Calculated properties

Compound, Space group, Method, Remark, Enthalpy of mixing ΔH_mix from the I41/a end members LiYF4 and LiLuF4 [meV/atom]
Li2YLuF8, I-4, WC, doubtful: it includes the strain energy of another functional's geometry, 0.211